First-principles data

Compound  System  Method  Remark  Core-level Zr 3d binding-energy shift (relative to the mean line inside the orthorhombic Hf0.5Zr0.5O2 without the defect) [eV]
orthorhombic Hf0.5Zr0.5O2(100)/amorphous SiO2 stack  Zr atom (bonded to 7 O at 2.05 to 2.45 Å; 2.4 Å from the defect's centre; 4.2 Å into the orthorhombic Hf0.5Zr0.5O2 from the interface) at an O vacancy (charge +2; 3.0 Å into the orthorhombic Hf0.5Zr0.5O2 from the interface) in a stack  r2SCAN ΔSCF on HSE06 geometries  atoms' shifts narrowly missed their lab check; one small model of the interface; the alloy is an ordered stand-in  0.48